Simulation summary

harmonic transition-state theory on r2SCAN+rVV10//rev-vdW-DF2 predicts that CHCO* → CHC* + O* on Ru(10-15) (remark: the same calculation in rev-vdW-DF2 missed its lab check on barriers) has a log₁₀ of the forward rate constant kf (s⁻¹) at 200 °C of 5.7, a log₁₀ of the forward rate constant kf (s⁻¹) at 300 °C of 6.9, a log₁₀ of the forward rate constant kf (s⁻¹) at 400 °C of 7.8 and a log10 of the reverse reaction rate per site in s⁻¹ at unit coverages and 300 °C of -4.9. harmonic transition-state theory on RPBE//rev-vdW-DF2 gives Al(CH3)2Cl* → Al(CH3)2* + Cl* on Mo(110) (remark: it probably has a faster way to split) a log₁₀ of the forward rate constant kf (s⁻¹) at 200 °C of 12.6, a log₁₀ of the forward rate constant kf (s⁻¹) at 300 °C of 12.6, a log₁₀ of the forward rate constant kf (s⁻¹) at 400 °C of 12.7, a log10 of the reverse reaction rate per site in s⁻¹ at unit coverages and 300 °C of 7.4 and a common logarithm of the reaction probability per molecule striking the surface from the gas at 300 °C of 0.0. harmonic transition-state theory on RPBE//rev-vdW-DF2 gives Ir(111): NCCN* → 2 CN* a log₁₀ of the forward rate constant kf (s⁻¹) at 200 °C of 2.3, a log₁₀ of the forward rate constant kf (s⁻¹) at 300 °C of 4.1, a log₁₀ of the forward rate constant kf (s⁻¹) at 400 °C of 5.4 and a log10 of the reverse reaction rate per site in s⁻¹ at unit coverages and 300 °C of 0.2. harmonic transition-state theory on rev-vdW-DF2 gives the reaction CH3C(O)2CHC(CH2)O* + O* → CH3C(O)2CC(CH2)O* + OH* on the Rh(211) surface (remark: this method missed its lab check on barriers) a log10(kf/s⁻¹) at 200 °C, per site at unit coverages of -3.0, a log10(kf/s⁻¹) at 300 °C, per site at unit coverages of -0.2, a log10(kf/s⁻¹) at 400 °C, per site at unit coverages of 1.8 and a log10 of the reverse reaction rate per site in s⁻¹ at unit coverages and 300 °C of -1.8.